compound	space group	system	theory	averaged surface energy E_surf [J/m2]	mean tensile surface stress τ (in-plane average) [N/m]
AlV2O4	I41/amd	(001) surface, ending in Al over V2O4 and, on the other side, ending in V2O4 over Al	DFT-r2SCAN	1.96	1.3
LaCrSb3	Pbcm	(010) surface, ending in half a plane of La2Sb2 over 2 Cr and, on the other side, ending in Sb over half a plane of La2Sb2 and Sb	r2SCAN+rVV10	0.92	0.8
Ba2NiIrIn4	Amm2	(001) surface, ending in half a plane of Ba over 2 In and, on the other side, ending in half a plane of Ba over Ba and 2 In	DFT-r2SCAN	0.70	0.6
Mn3Cr2Te8	P-3m1	(10-11) surface, ending in 2 Te over Mn2Cr and, on the other side, ending in 2 Te over MnCr	r2SCAN+rVV10	0.52	0.8